DFT results

1. Mo6Nb (#166), (20-25)-oriented surface: r2SCAN workfunction 3.88 eV
2. Nb3Sb2Te5 (#217), (100)-oriented surface: r2SCAN workfunction 4.79 eV